Formula, Symmetry, Case, Method, Remark, Hole mass (harmonic mean over directions) [m_e]
CaOF, "C2/m, monoclinic", +2.4% isotropic strain within the (001) plane, PBEsol+D3(BJ)-ATM, doubtful, 7.782
tetrafluoromethane phase II, -, P = 2 GPa, r2SCAN+D3(BJ), doubtful, 6.558
boron phosphide, "P6₃/mmc, hexagonal", -, DFT (LDA), -, 0.310
InAl₅N₆, "P3m1, trigonal", -, DFT-PBEsol, -, 0.778
TiGeO₄, "I4̄, tetragonal", +1.5% isotropic strain within the (001) plane, BEEF-vdW, doubtful, 3.210
TaNO, C2/m, +1.5% shear strain between [100] and [010], DFT-r2SCAN, doubtful, 1.142
Rb2TeO2F4, I4/m, -, mBJ, doubtful, 9.033
SrCaAl₂O₅, "Cm, monoclinic", -, MGGAC, doubtful, 1.385